In experiments on SnPbS2 (Pnma), the optical gap is 1.05 eV. We ran r²SCAN+rVV10 on SnPbS2 (R-3m) (remark: without spin-orbit coupling) and found that its theoretical band gap is 0.00 eV.

When Cr5O12 (Pbcn) is calculated with r²SCAN+U, the magnetic moment is 0.00 μB per atom.

We ran DFT (r2SCAN) on ThCaSrPo4 (P2/m) and found that its density is 6.75 g/cm³, its energy above competing phases is 8 meV/atom and its cohesive energy is 4.07 eV/atom.

We ran r²SCAN+rVV10 on Au2CSe (Cmcm) and found that its formation energy is 0.16 eV per atom.